Simulation summary

According to DFT-PBEsol, Sc3Al5N8 (Cm, #8) has a hole effective mass m_h* harmonically averaged over directions of 2.857 m_e.
At the DFT-PBE level, Nb2Mo3Co2Si (Ibam, #72) shows a net spin moment of 0.00 μB/atom.
At the DFT-PBEsol level, GeSi3O8 (C2, #5) ((001) plane strained biaxially by +1.6%) shows a ΔE vs. the undeformed cell of 0.625 meV atom⁻¹ and an average of the two in-plane principal stresses (tension taken as positive) of 0.776 GPa.
At the PET-OMAD-S (machine-learned potential) level, CsKMgS2 (P-4m2, #115) shows a K_0 of 31 GPa.